Simulation summary

LAK + defect scattering theory run on AlAu [P2₁/m], Cl interstitial defect (Clᵢ), displacing one gold atom from its site, cell setting with β = 92° (remark: not checked against measurements; less reliable, as a host atom has left its site; may depend on the cell's size) finished: residual resistivity in the dilute limit (averaged over directions) = 30.3 μΩ cm per at.%